First-principles data

Within r2SCAN, Rb2TeO2F4 [I4/m] (remark: doubtful: two programs disagree under PBEsol) is found to have a volume of 19 Å³/atom. Within GAM, RuNiAl2 [P4/mmm] is found to have a bulk modulus of 172 GPa. NbV4Co5 [P4/mmm] was studied in r2SCAN, where its volume equals 12 Å³/atom. C5P4 [R3c] was studied in PET-MAD-S 1.6+D3(BJ) (machine-learned potential), where its elastic constant C44 equals 3.83 GPa and its Poisson's ratio (Hill average) equals 0.167.